Simulation summary

* beta-NaFeO2-type MgSnN₂, Hᵢ center: DD-RSH-CAM E(+/0) - E_VBM 2.68 eV, E_CBM - E(+/0) 0.03 eV
* quartz (SiO₂) (P3₂21, no. 154), S(O)–Kᵢ pair: hybrid DFT (HSE06) (remark: S_O–K_i(+2) is lower with its parts further apart; S_O(+2) may not be converged; the host may rearrange around S_O(+2)) pairing energy (Fermi energy at the valence band edge, isolated defects minus complex) -1.04 eV
* SrCo₂(PO₄)₂(001) slab (P1̄, no. 2), Sr-terminated, with O beneath: r²SCAN+U local moment on the cobalt atoms nearest the surface 2.56 μ_B
* rutile TiO2 (P42/mnm), Al on Ti's site next to interstitial H: hybrid DFT (HSE06) (remark: sensitive to the host's soft mode) E(+/0) - E_VBM 0.28 eV, E_CBM - E(+/0) 3.11 eV, E(0/−) - E_VBM 3.15 eV, E_CBM - E(0/−) 0.24 eV